First-principles data

r2SCAN meta-GGA predicts that GaIrS (gallium iridium sulfide) (Pmn21, no. 31) has a hole eff. mass (c direction) of 0.26 m_0, a hole effective mass along a of 0.67 m_0 and a hole effective mass along b of 0.88 m_0.
r2SCAN meta-GGA gives KTl3(SeO3)2 (P-3m1) a mh* (ab plane) of 8.7 m_0 and a hole eff. mass (c direction) of 0.71 m_0.
r2SCAN+U predicts that Rb3CaV2F9 (rubidium calcium vanadium fluoride) (P-3m1, no. 164) has a mh* (ab plane) of 26 m_0.
r2SCAN+U predicts that NiPuF6 (nickel plutonium fluoride) (R-3, no. 148) has a hole eff. mass (c direction) of 42 m_0.